Calculated properties

Q: What does r2SCAN meta-GGA give for a Ga atom (neighbours O at 1.85, 1.85, 2.03 and 2.12 Å; H at 1.66 Å; nearest metal In at 3.04 Å; 1.66 Å from the defect) at an O vacancy holding two H (charge +2; as one H on metal and a hydroxyl; the missing O was bonded to 3 In and 1 Ga; nearest metals Ga at 1.8 Å, In at 2.2 Å, In at 2.5 Å, In at 2.8 Å and In at 3.6 Å) in amorphous multicomponent oxide with In, Ga and Zn cations in a mole ratio of 10:1:1 (remark: such values missed their lab check; a learned potential made the glass; includes a lasting rearrangement of the glass)?
A: The C_Q (e²qQ/h) of ⁷¹Ga is 15.9 MHz and the ηQ is 0.65.

Q: What does r2SCAN meta-GGA give for a Ga atom (bonded to 4 O; 2.74 Å from the defect) at interstitial H (charge -1; as H on metal; nearest metals In at 1.8 Å, Zn at 1.9 Å, Ga at 2.7 Å, Zn at 2.8 Å and In at 3.6 Å) in amorphous In-Ga-Zn oxide (In:Ga:Zn = 2:1:2) (remark: such values missed their lab check; a learned potential made the glass; usually not the lowest form at this charge; includes a lasting rearrangement of the glass)?
A: The C_Q (e²qQ/h) of ⁷¹Ga is 23.0 MHz and the ηQ is 0.32.